{"compound": "monoclinic Pb₃GeSn₈S₈Te₂Se₂", "space_group": "Cm", "method": "DFT-r2SCAN", "mean electron mass [electron masses]": 0.40}
{"compound": "orthorhombic MgY₂S₄", "space_group": "Cmc2₁", "system": "neutral Va_Mg center, 28-atom simulation cell, with respect to the elemental phases", "method": "OFR2", "remark": "doubtful: it includes the strain energy of another functional's geometry", "defect formation energy [eV]": 5.50}
{"compound": "cubic MgAgCuIn", "space_group": "F4̄3m", "system": "Au_In center, 1 of 8 replaced", "method": "DFT-PBEsol", "density of states within about 0.4 eV of the Fermi level [states/eV per atom]": 0.227}
{"compound": "trigonal Sn₂TiSe₆", "space_group": "P3̄1m", "method": "r2SCAN+rVV10", "density of states within about 0.4 eV of the Fermi level [states/eV per atom]": 0.380}
{"compound": "Sr3Pd2As3", "space_group": "Cmcm", "system": "(110) surface, 8.1 Å film", "method": "PET-MAD-S 1.6 (machine-learned potential)", "surface energy [J/m²]": 0.96}
{"compound": "Mn5Si3-type Zr5Si3", "space_group": "P63/mcm", "system": "Ca substituting for Zr (8-fold site), 10% Ca", "method": "TASK", "density of states within about 0.4 eV of the Fermi level [states/eV per atom]": 0.449}
{"compound": "rhombohedral Y₈CTe₄Se₃", "space_group": "R3̄m", "system": "neutral C_Se center, 32-atom simulation cell, with respect to the elemental phases", "method": "DFT-PBEsol", "defect formation energy [eV]": 2.70}
{"compound": "Y2AuAg3", "space_group": "P4mm", "method": "PET-OMAD-S (machine-learned potential)", "volume [Å³ per atom]": 20.4}
{"compound": "hexagonal Nb₂CN", "space_group": "P6̄m2", "system": "Si_C center, 1 of 8 replaced", "method": "PET-OMAD-S (machine-learned potential)", "substitution energy [eV]": 3.65}
{"compound": "tetragonal Sc₄RuZn", "space_group": "P4/mmm", "method": "OFR2", "remark": "doubtful: it includes the strain energy of another functional's geometry", "energy of formation [eV per atom]": -0.33}
{"compound": "orthorhombic KGeNO(100) slab", "space_group": "Pca2₁", "system": "8.6 Å thick", "method": "DFT (LDA)", "electron affinity [eV]": 2.65}
{"compound": "trigonal Ca₆Sn₂O(101̄1) slab", "space_group": "P3̄m1", "system": "12.3 Å thick", "method": "DFT-r2SCAN", "work function [eV]": 3.06}